Computed values

compound & space group & case & functional & result \\
\hline
MgScIr$_{4}$ & F$\bar{4}$3m, No. 216 & [111] axis strained uniaxially by +1% & DFT-PBEsol & N(E) within ~0.2 eV of E$_{F}$ 0.895 states/eV per atom; elastic strain energy 1.475 meV per atom; uniaxial tensile stress (negative in compression) 2.898 GPa \\
MgY2Se4 & I-4 & - & DFT-HSE06 & computed lowest direct band-gap energy E$_{dir}$ 3.480 eV; polycrystalline shear modulus in the Voigt-Reuss-Hill approximation 4.50 GPa; E$_{VRH}$ 12.54 GPa; elastic stiffness coefficient c$_{11}$ 20.52 GPa; elastic stiffness coefficient c$_{12}$ 19.48 GPa; elastic stiffness coefficient c$_{13}$ 16.98 GPa \\